Calculated properties

[HSE06-D3//r2SCAN+rVV10] EtOH adsorbed on Si(110), with one H on each top Si atom, coverage 0.80 per nm², intact (remark: not checked against measurements): adsorption energy (negative if bound) = -0.26 eV
[rev-vdW-DF2//r2SCAN+rVV10] amorphous SiO2 with 1.4 free OH per nm², ligand transfer O* + Hhfac → O-H* + hfac*, which hands hfac to a top Si atom (originally bonded to 4 O), 1.45 nm² cell (remark: not checked against measurements; one patch of a glass that a learned potential made; other bonds change too; the site is in a strained three-membered ring; the surface is metastable, as it has a lower form): ΔE from the separated reactants to the product = -1.12 eV
[r2SCAN + a Boltzmann size-effect model] tungsten aluminum boride MAB phase, (101) top surface, current in that plane and perpendicular to [10-1], single crystal with fully diffuse surfaces (remark: not checked against measurements; its bulk resistivity comes from a calculation that missed its lab check): resistivity of a 5 nm wide square wire at 295 K = 198 μΩ·cm, resistivity of a 10 nm wide square wire at 295 K = 127 μΩ·cm, resistivity of a 20 nm wide square wire at 295 K = 90.5 μΩ·cm
[r²SCAN] Bi-doped 3C-SiC (F-43m) with 3.7% of the C sites substituted (1.8×10²¹ cm⁻³), periodic array of neutral dopants, at the undoped r2SCAN lattice, no spin-orbit coupling (remark: not checked against measurements): host-core-aligned shift of the conduction band minimum (CBM) with doping = -0.225 eV, retained spectral weight at the conduction band minimum (CBM) = 91 %, Bi contribution to the conduction band minimum = 4.6 %
[HISS] 4H-silicon carbide (P63mc), Ir interstitial (Ir_i), net spin 0 μB at charge +1 and 1 μB at charge 0 (remark: other motions may carry the capture; such barriers missed their lab check, and real ones can be far lower): Marcus barrier height for electron trapping at the defect with charge +1 = 0.26 eV
[HISS] an O vacancy near the interface of Al2O3 on GaN(0001), 1.1 Å into the amorphous Al2O3 from interface 1, the Ga face, (0001), of GaN against Al2O3, at a site bonded to 2 Al + 1 Ga (remark: one site in one model; shallow levels aren't counted; includes a wider rearrangement of the stack; a lower structure may be missing): stable defect charge at E_F − E_V = 0, with E_V that of GaN = 2 e, most stable defect charge when the Fermi energy is at the bottom of the GaN conduction band = 0.00 e
[r2SCAN-D4//ωB97X-D3(BJ)] gas-phase dissociative ionization e⁻ + WCl5(NHMe) → WCl5 + NHMe⁺ (rearranged) + 2 e⁻ (remark: not checked against measurements): reaction threshold energy from thermochemistry at 0 K = 8.51 eV
[r2SCAN+rVV10] bare α-Al2O3(0001), reaction CCTBA → CO* + C11H10Co2O5* (dissociative adsorption), 1.37 nm² cell: net charge of the reacting O atom from Bader analysis of the transition state = -1.63 e, net charge of the reacting Al atom from Bader analysis of the transition state = 2.56 e, net charge of the reacting Co atom from Bader analysis of the transition state = 0.72 e, net charge of the reacting C atom from Bader analysis of the transition state = 1.04 e
[transition-state theory on optB88-vdW//r2SCAN+rVV10] a-HfO2 (6.7 OH/nm²), trimethylaluminium adsorbed, 1.19 nm² cell, gas at 10 Pa (remark: not checked against measurements; one patch of a glass that a learned potential made): base-10 logarithm of the equilibrium fractional coverage of the intact adsorbate at 250 °C, without reactions = -0.7
[RPBE//rev-vdW-DF2] Ru(CH3)(CO)* dissociation into Ru(CH3)* and CO* on Ru(0001): activation barrier relative to the adsorbed reactant = 0.28 eV
[LAK on r2SCAN geometries] amorphous InGaZnO4 cooled from the melt at 270 K/ps, In atom (bonded to 6 O; 3.88 Å from the defect) at an O vacancy holding one H (charge +1; as H on metal; the missing O was bonded to 2 In and 2 Ga; nearest metals Ga at 1.8 Å, In at 2.1 Å, Ga at 2.3 Å, In at 2.5 Å and In at 3.6 Å) (remark: such values missed their lab check, which had only other elements; a learned potential made the glass): ¹¹⁵In quadrupolar coupling constant C_Q = 224 MHz
[optB88-vdW//rev-vdW-DF2] SiCl3N(CH3)2 dissociation into N(CH3)2 and SiCl3 on the Si-terminated (011) surface of MnP-type RhSi (lattice axes b < a < c) (remark: not checked against measurements): ΔE of reaction with adsorbates at infinite separation = -0.69 eV
[rev-vdW-DF2//r2SCAN+rVV10] surface formed by adsorbing 10.6 Cl per nm² on clean NiSi(010) (Miller indices in the Pnma cell whose shortest axis is b), reaction 1/2 Cl2(g) → Cl(surface), 1.13 nm² cell (remark: not checked against measurements; a rebuilt layer, which a real surface needn't reach; the starting surface has a lower form): ΔE_r averaged over coverage from 0 to this value = -1.85 eV, coverage-averaged reaction energy, 7.1 nm⁻² → this coverage = -1.54 eV
[r2SCAN + T-matrix and Boltzmann transport] beta-gallium oxide (C2/m), Fe incorporated on the Ga sublattice (Fe_Ga), octahedral Ga site, charge +2, 3 unpaired electrons, no free-carrier scattering, averaged over directions (remark: this method missed its lab check on dopants that give free carriers; the defect's scattering is probably a little low; leaves out scattering by the defect's spin or reorientation; the change in the bonds probably reaches beyond the atoms calculated): concentration of defects at which the phonon thermal conductivity at 300 K falls by 10% = 7.6e+19 per cm³
[optB88-vdW//r2SCAN+rVV10] bare W(110), reaction SiMe2(NMe2)2 → SiMe2(NMe2)* + NMe2* (SiMe2(NMe2)2 = bis(dimethylamino)dimethylsilane), 1.13 nm² cell (remark: not checked against measurements): reaction energy before product desorption, relative to the separated reactants, with the surface annealed = -2.83 eV
[r²SCAN] HfZrO4 (Pc), interstitial Fe, an ordered alloy, in the lowest form on its migration path (remark: a rival form or path lies close; not checked against measurements): defect relaxation volume for q = 0 = 10.5 Å³
[HISS + transition-state theory with a kT/h prefactor] regular O site near the interface between amorphous InGa3Zn2O8 and amorphous Al2O3 on top of it, 1.2 Å into the amorphous Al2O3 from interface 1, total charge +1, reaction: O-H → H on another O, sought towards the channel's middle (remark: one path at one site in one model; the reactants have a lower arrangement; not checked against measurements): log10 of the ZPE-corrected forward rate constant in s⁻¹ at 125 °C = 8.0, log10 of the ZPE-corrected forward rate constant in s⁻¹ at 400 °C = 10.2
[r2SCAN-D4//ωB97X-D3(BJ)] gaseous Se(SiMe3)Cl, name: chloro(trimethylsilyl)selenium (remark: not checked against measurements): vertical ionization energy = 8.43 eV, adiabatic ionization energy = 8.21 eV, EA_v = 0.48 eV, EA_adiab = 1.91 eV, anion vertical detachment energy = 3.21 eV
[r2SCAN+rVV10//rev-vdW-DF2] SiBr3I* on Si-terminated t-WSi2(112) (remark: the same calculation in rev-vdW-DF2 missed its lab check; an adsorbate has partly split): adsorption energy E_ads (negative = bound) = -0.97 eV, formation energy with HBr(g), SiH4(g), HI(g) and H2(g) as reference species = -4.00 eV
[r²SCAN] non-crystalline In–Ga–Zn oxide with [In]:[Ga]:[Zn] = 1:3:6, O atom (bonded to 1 In, 1 Ga and 1 Zn; 2.53 Å from the defect) at interstitial H (charge -1; as H on metal; nearest metals Ga at 1.6 Å, In at 2.4 Å, Zn at 2.9 Å, Ga at 2.9 Å and Ga at 3.0 Å) (remark: such values missed their lab check; a learned potential made the glass; usually not the lowest form at this charge; the sign means little, as η is near 1): ¹⁷O NMR quadrupolar coupling parameter C_Q = 3.35 MHz, asymmetry parameter η of the electric field gradient tensor = 0.90
[r²SCAN] CoSi (cobalt monosilicide) (P213), unsupported (100) film with a thickness of 0.66 nm, made, 12 atomic layers, both faces Co/Si-terminated and cut 0.87 Å above the next Co/Si layer, with 5.2 H atoms/nm² adsorbed in an ordered layer on the top face (remark: magnetic here, unlike the bulk, perhaps spuriously): highest atom-resolved magnetic moment = 1.12 μB, minimum local magnetic moment (negative if antiparallel to the largest) = -0.04 μB, summed site magnetic moments Σm_i per 13-atom cell = 3.58 μB
[r2SCAN with HSE06 band edges] alpha-aluminum fluoride, Ti interstitial (Ti_i), in the growth that favours it most, with chemical potentials relative to the elements of -0.13 eV for Ti (remark: a lower state may be missing; an unsure finite-size correction; not checked against measurements): E_form at the VBM (q = +3) = -13.40 eV, E_form at the VBM (q = +2) = -9.82 eV, E_form at the VBM (q = -3) = 37.05 eV, defect formation energy at mid-gap = 0.69 eV
[a mean-field microkinetic model on RPBE//rev-vdW-DF2 (worse than guessing on published processes)] thermal ALD of Cu on Cu(111) from Cu(dmap)2, then H2, doses: 10 Pa for 2 s then 100 Pa for 10 s, with 5 s purges, dmap: 1-dimethylamino-2-propoxide (remark: this model missed its lab check; the precursor already loosens a ligand as it lands; the model has no sink for the precursor's carbon, so any that stays limits growth; no growth of Cu; that may be false, as this functional puts deposition too far uphill): net Cu growth per cycle at 100 °C = 0.00 atoms/nm², net Cu growth per cycle at 200 °C = 0.00 atoms/nm², net Cu growth per cycle at 300 °C = 0.00 atoms/nm², net Cu growth per cycle at 400 °C = 0.00 atoms/nm²
[LAK] 1T-nickel ditelluride (P-3m1), r2SCAN structure (remark: without dispersion, so weakly bound layers or chains may lie too far apart): ballistic conductance per unit area across the (0001) plane = 0.493 ×10¹⁵ S/m², ballistic conductance per unit area across the (10-10) plane = 0.471 ×10¹⁵ S/m², ballistic conductance per unit area across the (11-20) plane = 0.483 ×10¹⁵ S/m², ballistic conductance per unit area across the (10-11) plane = 0.468 ×10¹⁵ S/m²